Simulation summary

With scalar-relativistic LDA, we obtain for a pair of neutral Sr and Bi atoms in vacuum (lowest-energy state found, with respect to the isolated atoms) (remark: not checked against measurements; lacks spin-orbit coupling, which matters here) an interaction energy (1.1 Å apart) of 193.1 eV, an interaction energy (1.2 Å apart) of 130.9 eV, an interaction energy (1.3 Å apart) of 89.87 eV, an interaction energy (1.4 Å apart) of 61.90 eV, an interaction energy (1.5 Å apart) of 42.67 eV and an interaction energy (1.6 Å apart) of 29.36 eV.
Calculations on the gas-phase dissociative electron attachment e⁻ + B(allyl)Cl2 → BCl2⁻ + allyl with CCSD(T)//ωB97X-D3(BJ) (remark: not checked against measurements) yield a thermochemical threshold energy at 0 K of 2.39 eV.
Calculations on wurtzite AlN co-doped with Ca (8.33% of cation sites) and Ti (8.33% of cation sites) ((0001) film, εxx = εyy = +3%, single SQS cell (Al₄₀Ca₄Ti₄N₄₈)) with r²SCAN+rVV10 (remark: not checked against measurements) yield a longitudinal sound speed along c at open circuit of 9.29 km/s.
With r²SCAN+rVV10, we obtain for the etch step *RuO + *F → RuOF(g) (the Ru is an adatom, and takes F from the terrace) on Ru(0001) with 4.0 F per nm² on its terrace (1.01 nm² cell) (remark: not checked against measurements; a higher saddle may lie on the way; a structure isn't fully relaxed) an activation barrier of 0.59 eV and a reverse barrier (from the adsorbed products) of 0.59 eV.